1. Sr4AgAs [P2/m]: HSE06+D3(BJ) mean atomic volume 40.1 Å³/atom
2. strontium aluminum tantalate (Sr₂AlTaO₆) [I4/m, no. 87]: DFT (PBEsol) mean atomic volume 11.7 Å³/atom
3. MgZn₂Se₂Te [Cm, no. 8]: DFT (r2SCAN) mean atomic volume 25.9 Å³/atom
4. LaNiB₂ [Amm2, no. 38]: DFT (r2SCAN) transverse sound velocity v_t of the polycrystalline aggregate 2.936 km s⁻¹, Debye temperature Θ_D from the average sound velocity 392.5 K